Simulation summary

When (Be, Hf) co-doped layered hexagonal AlN with 8.33% Be and 8.33% Hf on the cation sites, layers held flat (stress-free, one quasi-random Al40Be4Hf4N48 cell) is calculated with r2SCAN+rVV10, the N effective coordination number is 4.4 and the average bond length of N is 1.944 Å.
We ran r2SCAN+rVV10 on zb-GaN:Zn,Sn with Zn on 16.7% and Sn on 16.7% of cation sites (stress-free, one quasi-random Ga32Zn8Sn8N48 cell) and found that its N effective coordination number is 3.9 and its average bond length of N is 1.979 Å.
We ran r2SCAN+rVV10 on zb-AlN:Mg,W with Mg on 6.25% and W on 2.08% of cation sites (stress-free, one quasi-random Al44Mg3WN48 cell) and found that its N effective coordination number is 3.9 and its average bond length of N is 1.898 Å.